First-principles data

formula & system & functional & remark & segregation energy from its most stable site in bulk Cu (negative if bound) (most stable site) [eV] \\
\hline
S-doped Σ7 (321)[$\bar{1}$11] symmetric tilt grain boundary of fcc Cu & with 1.05 solute atoms per square nanometre & PBEsol & the same calculation in r2SCAN missed its lab check & -1.02 \\